Simulation summary

* TiNi₂ in Fd3̄m: HSEsol (remark: without LO-TO splitting) top zone-centre optical mode 432 1/cm
* SnGe₃Si in Imm2: r2SCAN (remark: without LO-TO splitting) top zone-centre optical mode 437 1/cm
* MgCdZnO₃ in P3̄m1: SevenNet-l3i5 (machine-learned potential) (remark: without LO-TO splitting) top zone-centre optical mode 529 1/cm
* Ag2CdSiTe4 in I-42m: MACE-MPA-0 (machine-learned potential) (remark: without LO-TO splitting) top zone-centre optical mode 303 1/cm
* Mg₂ScTaO₆ in R3, +1.5% (0001) biaxial strain: PBEsol (remark: without LO-TO splitting) top zone-centre optical mode 764 1/cm
* GdCuO₂ in P6₃/mmc, ε_biax = -3% in the (0001) plane, all other strains zero: HSE06 (remark: without LO-TO splitting) top zone-centre optical mode 764 1/cm
* Nb₃Pd₂ in I4/mmm, +1.5% (001) biaxial strain: PET-OMat-S (machine-learned potential) (remark: without LO-TO splitting) top zone-centre optical mode 216 1/cm
* InAlPAs in P3m1, at 1 GPa: r2SCAN (remark: without LO-TO splitting) top zone-centre optical mode 420 1/cm
* GaAl₃SbAs₃ in R3m, ε = -3.6% along [11̄00], all other strain components zero: PET-OMAD-S (machine-learned potential) (remark: without LO-TO splitting) top zone-centre optical mode 371 1/cm
* Ba₅Te₃SSe in Cm: PBEsol (remark: without LO-TO splitting) top zone-centre optical mode 165 1/cm
* WZnAl₂ in I4̄m2, -1% (001) biaxial strain: SOGGA (remark: without LO-TO splitting) top zone-centre optical mode 384 1/cm
* Ga2TaAsO8 in Cmmm, -3.6% biaxial strain in the (010) plane, other dimensions held: r2SCAN (remark: without LO-TO splitting) top zone-centre optical mode 1017 1/cm